DFT results

monoclinic Al<sub>2</sub>NP [Cm], (010) surface plane, d<sub>slab</sub> = 8.7 Å by MACE-MPA-0+D3(BJ) (machine-learned potential) → surface energy γ 1.37 J m⁻²
M'-LuTaO<sub>4</sub> [P2/c] by mBJ → calculated E<sub>gap</sub> 5.36 eV